{"compound": "F at the Σ3 (112)[1-10] symmetric tilt grain boundary in fcc Rh", "system": "1.41 solute atoms per nm²", "method": "PBEsol", "remark": "the same calculation in r2SCAN missed its lab check", "impurity segregation energy at its preferred segregation site, relative to its preferred site in bulk rhodium (negative if bound) [eV]": -1.04}